{"compound": "orthorhombic Re3WO12", "space_group": "Pmm2, orthorhombic", "method": "DFT-LDA", "remark": "doubtful", "DOS near E_F (about ±0.4 eV) [states/eV per atom]": 0.312}